{"formula": "Mg at the Σ3 (112)[1-10] symmetric tilt grain boundary in bcc Mo", "case": "substituting on the most compressed Mo site, one solute atom per 0.73 nm²", "xc": "DFT (r2SCAN)", "remark": "this method missed its lab check", "segregation energy ΔE_seg from a bulk Mo substitutional site (negative if bound) [eV]": 0.13}
{"formula": "Zr at the Mo(110)/α-Al2O3(0001) coincidence interface with Al-terminated α-Al2O3", "case": "substituting on the most compressed Mo site, one solute atom per 0.77 nm², matched at 11:4 surface cells, rotated by 7.1°, Al2O3 strained by 2.4% and -3.9%", "xc": "DFT (r2SCAN)", "remark": "not checked against measurements; an idealized interface, with no sites tried inside the Al2O3; the cell's two interfaces act on each other across the thin layer", "segregation energy ΔE_seg from a bulk Mo substitutional site (negative if bound) [eV]": -0.53}
{"formula": "Re at the Mo(110)/TiN(111) coincidence interface with Ti-terminated TiN", "case": "substituting on the most compressed Mo site, one solute atom per 0.98 nm², matched at 14:13 surface cells, rotated by 0.8°, TiN strained by 0.2% and -2.7%", "xc": "DFT (r2SCAN)", "remark": "not checked against measurements; an idealized interface, with no sites tried inside the TiN", "segregation energy ΔE_seg from a bulk Mo substitutional site (negative if bound) [eV]": -0.07}
{"formula": "Nb at the Mo(110)/β-Si3N4(0001) coincidence interface", "case": "one solute atom per 1.05 nm², matched at 15:2 surface cells, rotated by 19.5°, Si3N4 strained by 3.6% and 1.5%", "xc": "DFT (PBEsol)", "remark": "not checked against measurements; an idealized interface, with no sites tried inside the Si3N4", "ΔE_seg for the most stable segregation site, bulk Mo substitutional reference (negative = attractive) [eV]": -0.58}
{"formula": "aluminum at the coincidence-lattice interface of molybdenum (110) with the tantalum-terminated (0001) face of WC-type TaN", "case": "substituting for Mo 3.5 Å from the interface plane, one solute atom per 1.05 nm², matched at 15:14 surface cells, rotated by 0.4°, TaN strained by 1.4% and -0.7%", "xc": "DFT (r2SCAN)", "remark": "not checked against measurements; an idealized interface, with no sites tried inside the TaN", "segregation energy ΔE_seg from a bulk Mo substitutional site (negative if bound) [eV]": 0.02}
{"formula": "aluminum at the coincidence-lattice interface of molybdenum (110) with the oxygen-terminated (0001) face of α-quartz SiO2", "case": "substituting on the most compressed Mo site, one solute atom per 1.19 nm², matched at 17:6 surface cells, rotated by 4.7°, SiO2 strained by -0.9% and -4.3%", "xc": "DFT (r2SCAN)", "remark": "not checked against measurements; an idealized interface, with no sites tried inside the SiO2; the partner has distorted", "segregation energy ΔE_seg from a bulk Mo substitutional site (negative if bound) [eV]": -0.08}